Within PBE+D3(BJ), TiReS3Se (space group P3m1, #156) (-2% isotropic strain within the (0001) plane) is found to have a volume of 18 Å³ per atom.

CaMnN2 (space group P63/mmc) (+1.5% biaxial strain in the (11-20) plane) was studied in PET-OMat-S (machine-learned potential), where its volume equals 11 Å³ per atom.

Within PET-OMat-S (machine-learned potential), HfZrSiGeO8 (space group I-4m2, #119) (-3% axial strain in the [110] direction) is found to have a volume of 11 Å³ per atom.

Within MACE-MPA-0+D3(BJ) (machine-learned potential), Cs2HgF4 (space group I4/mmm) (+1.5% biaxial strain in the (001) plane) is found to have a volume of 23 Å³ per atom.